Computed values

With HISS, we obtain for the (100) surface plane of Al1 Au4 Ti3 [I4/mmm, #139] (8.8 Å film) a density of states within about 0.2 eV of the Fermi level of 0.342 states/eV per atom, a spin polarisation near the Fermi level of -4.39 % and a largest spin moment on one atom of 1.553 μB. With HISS, we obtain for C4 Mo1 Nb2 Ti1 [I-4m2, #119] a density of states within about 0.2 eV of the Fermi level of 0.307 states/eV per atom. With DFT-PBEsol, we obtain for the (001) surface plane of NaCl-type GaTe (8.7 Å film) a density of states within about 0.2 eV of the Fermi level of 0.399 states/eV per atom. Calculations on a (010) film of CuP4 (about 7 Å thick) with DFT (LDA) yield a density of states within about 0.2 eV of the Fermi level of 0.324 states/eV per atom. With DFT-HSE06, we obtain for Mn1 Ta2 W1 [Fm-3m, #225] a density of states within about 0.2 eV of the Fermi level of 0.692 states/eV per atom and a mean Fermi velocity of 4.798 10⁵ m/s. Calculations on Au5 Hf3 [P4/mmm, #123] with r²SCAN+rVV10 yield a density of states within about 0.2 eV of the Fermi level of 0.486 states/eV per atom. With DFT-HSE06, we obtain for Ag2 Pd1 Sc3 [P4/mmm, #123] a density of states within about 0.2 eV of the Fermi level of 0.610 states/eV per atom. With DFT-HSE06, we obtain for the (100) surface plane of La1 Se1 Sn1 [I4/mmm, #139] (8.4 Å film) a density of states within about 0.2 eV of the Fermi level of 0.386 states/eV per atom. With GAM, we obtain for the (11-20) surface of Ba2PdCuP2 [P-6m2] (4.2 Å film) a density of states within about 0.2 eV of the Fermi level of 0.507 states/eV per atom. With DFT (LDA), we obtain for Ge1 Pd5 Pt1 Si2 [Amm2, #38] a density of states within about 0.2 eV of the Fermi level of 0.206 states/eV per atom. With MS0, we obtain for the (100) surface plane of Ag3 Sn1 [I4/mmm, #139] (6.3 Å film) a density of states within about 0.2 eV of the Fermi level of 0.401 states/eV per atom. With DFT-r2SCAN, we obtain for the (10-10) surface plane of Ru5 Ta1 [P-62m, #189] (4.1 Å film) a density of states within about 0.2 eV of the Fermi level of 1.177 states/eV per atom.